Calculated properties

Compound  Symmetry  Functional  Remark  Mixing enthalpy with respect to Cm CsH2N and Cm KH2N [meV/atom]
monoclinic CsK2H6N3  #8  r2SCAN  doubtful: the cell and its end members may not have kept one structure  4.190